Crystal & System & Theory & Remark & ⁷¹Ga QCC (C_Q) [MHz] & Asymmetry parameter η of the electric field gradient tensor \\
\hline
low-density a-InGaZnO4 (ρ = 4.75 g/cm³) & Ga atom (bonded to 4 O at 1.81 to 1.89 Å), defect-free, quenched sample 6 & DFT (r2SCAN) & such values missed their lab check; a learned potential made the glass & -18.0 & 0.16 \\